DFT results

MgZr2Zn (P4mm) / PBEsol / bulk modulus 77 GPa
La2PtNiN (P4/mmm) / HSE06 / bulk modulus 111 GPa
Sr2Cd4AlInSi2 (C2) / PBEsol / bulk modulus 55 GPa
RbK2LaBr6 (R3) / N12 / bulk modulus 11 GPa
Co4FeNi3 (Im-3m) / HSE06 (remark: doubtful: the cell is unstable against strain in DFT) / bulk modulus 154 GPa
Ag2CuPS4 (I-4) / PET-OMAD-S (machine-learned potential) / bulk modulus 73 GPa
Hf2GaC (R-3m) / PBEsol / bulk modulus 147 GPa
TlMgInI2Br4 (C2) / PBEsol / bulk modulus 18 GPa
V3Mo3Al2C4 (P-3m1) / PET-OMat-S (machine-learned potential) / bulk modulus 199 GPa
CsSc2F7 (Cmmm) / PBEsol / bulk modulus 82 GPa
Ge4Sn2S4TeSe (Cm) / PBEsol / bulk modulus 47 GPa
Ga3AlP2Sb2 (Cmm2) / PBEsol / bulk modulus 66 GPa